Formula	Space group	Case	Theory	Result
Ba3Mg2As4	C2/m, No. 12	pressurized to 1.5 GPa	PET-OMAD-S+D3(BJ) (machine-learned potential)	volume 26.6 Å³ per atom
Hf2ZrGa3Al6	Fmmm, No. 69	pressurized to 2 GPa	rMS-RPBEl	density of states within about 0.4 eV of the Fermi level 0.309 states/eV per atom
BaHfAu2Ga2	Amm2, No. 38	-	HSE06	volume 23.0 Å³ per atom
Rb3Li2I5	Immm, No. 71	-	PBEsol	volume 36.9 Å³ per atom